Computed values

At the DFT (r2SCAN) level, Al1 Cu1 Sr2 in Amm2, no. 38 shows a CIELAB lightness L* of 79, a CIE 1976 a* coordinate of 1, a b* coordinate in CIELAB colour space of -1 and a C* of 2.